DFT results

We ran r²SCAN on Ca2Pd4Ge3 [Cmce] and found that its mean Bader charge (Ca) is 1.39 e, its mean Bader charge (Pd) is -0.65 e and its mean Bader charge (Ge) is -0.06 e.